Simulation summary

GFN1-xTB (tight binding) predicts that ordered Sn0.1Ge0.1Si0.8 in R3m has a compression modulus of 78 GPa. GGA-PBE gives NiAs-type MoN in P63/mmc (+2.25% biaxial strain in the (0001) plane, other dimensions held) a theoretical band gap of 0.0 eV. In the lab, unstrained MoN (phase not stated) shows a band gap of 0 eV (a metal, no gap).